rVV10 run on VNO5 (P4/nmm) finished: calculated band gap = 1.0 eV
r2SCAN run on Ba2LaNbO6 (I4/m, tetragonal), +1.6% strain along the [100] axis, no transverse cell relaxation finished: calculated band gap = 3.6 eV
HSE12s run on AgCaNiSi2 (I-4m2, tetragonal) (remark: without LO-TO splitting) finished: top optical phonon = 389 cm-1
r2SCAN+rVV10 run on O6SSnSr (P312, trigonal) finished: mean electron mass = 0.43 m_e
r2SCAN run on ordered AlP0.4As0.6 (I-4m2, tetragonal) finished: lowest optical phonon at the zone centre (negative if imaginary) = 81.98 cm⁻¹, mean lattice thermal conductivity at 300 K = 47.96 W/(m K), lattice thermal conductivity across the c axis at 300 K = 57.31 W/(m K), mean lattice thermal conductivity at 300 K with a single isotope of each element = 47.96 W/(m K)
HSE06 run on As3Ga6P2Sb (P-4m2, tetragonal), +1% isotropic strain within the (001) plane finished: strain normal to the (001) plane = -0.854 %
HSE06 run on PdV8 (I4/mmm, tetragonal) finished: density of states within about 0.2 eV of the Fermi level = 0.724 states/eV per atom
r2SCAN run on CaCuY2 (P4/mmm, tetragonal) finished: phonon-limited resistivity at 300 K = 50 μΩ cm
SevenNet-l3i5 (machine-learned potential) run on AgGaMn2Te4 (I-42m, tetragonal) (remark: without LO-TO splitting) finished: top optical phonon = 191 cm-1
r2SCAN run on AgBr8CuGa2 (C2, monoclinic), P = 1.5 GPa finished: lowest optical phonon at the zone centre (negative if imaginary) = 30.04 cm⁻¹, mean electronic relative permittivity = 3.757, long-wavelength refractive index (mean over directions) = 1.938
PET-OMat-S+D3(BJ) (machine-learned potential) run on AgCsMgTe2 (I-4m2, tetragonal) finished: energy of formation = -0.8 eV/atom
MS2 run on AsCaP3Pd2 (Imm2, orthorhombic), -1.2% isotropic strain within the (001) plane finished: calculated band gap = 0.0 eV
TPSS run on O5Ra4Sr (I4/m, tetragonal) finished: calculated band gap = 2.1 eV
r2SCAN run on SSeTe4Zn6 (I222, orthorhombic), -1.6% isotropic strain within the (010) plane finished: calculated smallest direct gap = 0.929 eV
r2SCAN run on RuY2Zn (P4/mmm, tetragonal) finished: phonon-limited resistivity at 300 K = 20 μΩ cm
HSE06 run on MoN2F4 (P-1), at 1 GPa finished: largest spin moment on one atom = 1.216 μB
PET-OMat-S+D3(BJ) (machine-learned potential) run on AlTe (R-3m) finished: volume = 31 Å³/atom
r2SCAN run on AuHf2Nb (P4/mmm, tetragonal) finished: density of states within about 0.2 eV of the Fermi level = 0.883 states/eV per atom, mean Fermi velocity = 4.452 10⁵ m/s
MACE-MPA-0+D3(BJ) (machine-learned potential) run on InSiTe3 (P-31m, trigonal), +2.4% (0001) biaxial strain, out-of-plane dimension fixed finished: lowest optical phonon at the zone centre (negative if imaginary) = 37.03 cm⁻¹
HSE06 run on C4TaV3 (Pm-3m, cubic) finished: lowest optical phonon at the zone centre (negative if imaginary) = 205.4 cm⁻¹
r2SCAN+rVV10 run on RhPdO2 (R-3m) finished: volume = 12 Å³/atom
PBEsol run on ordered BaLaCuS2Te0.5Se0.5 (Amm2, orthorhombic) finished: energy of formation = -1.6 eV/atom
PET-OMat-S (machine-learned potential) run on CCa2Ge2Mn2 (C2/m, monoclinic) finished: energy of formation = -0.4 eV/atom
r2SCAN run on Al3BGaP5 (R3m, rhombohedral), +2% isotropic strain within the (0001) plane (remark: doubtful) finished: static permittivity = 11
HSE06 run on Ag3S4TiTl (P-43m, cubic) finished: calculated band gap = 2.5 eV
PBEsol run on BiO6ScZn2 (R3, rhombohedral) finished: mean electron mass = 0.30 m_e
SOGGA11 run on HfLa2MgO6 (R-3, rhombohedral) (remark: doubtful: it includes the strain energy of another functional's geometry) finished: energy of formation = -2.9 eV/atom
r2SCAN run on CdMg5S5Se (P3m1) finished: mean electron mass = 0.30 m_e
HSEsol run on L12 AgPt3 (Pm-3m, cubic), uniaxial [001] strain of +1.6% finished: calculated band gap = 0.0 eV
PBEsol run on Si5Sn (Imm2, orthorhombic) finished: bulk modulus = 82 GPa
PET-OMat-S (machine-learned potential) run on C4MoTi2Zr (Pmmm, orthorhombic) (remark: without LO-TO splitting) finished: top optical phonon = 677 cm-1
r2SCAN run on ordered YCoSi0.25Ge0.75 (I4mm, tetragonal) finished: density = 6.489 g/cm³, mean distance to the nearest neighbour = 2.541 Å, lattice constant a = 5.629 Å, lattice constant c = 13.53 Å, mean distance from Si to its 4 nearest neighbours = 2.330 Å, mean distance from Ge to its 4 nearest neighbours = 2.420 Å